Computed values

formula  symmetry  theory  remark  energy of formation [eV per atom]
H6 Na1 Os1 Y1  F-43m  PBEsol+D3(BJ)  -  -0.57
Hf1 O1 Ti1 Zr1  Immm  vdW-DF2  -  -1.48
A15 Nb3Rh  -  LDA  -  -0.28
Ga2 Ir1 Sc1  Cmcm  HSE06  -  -0.85
N3 Nb4  R-3m  r2SCAN  -  -1.01
ScPd2  Fddd  HSE06  doubtful: it includes the strain energy of another functional's geometry  -1.03
Al1 Cu2 Ta1  Fm-3m  r2SCAN  -  -0.03
Pd1 Ti5  Cmmm  PET-OMAD-S (machine-learned potential)  -  -0.21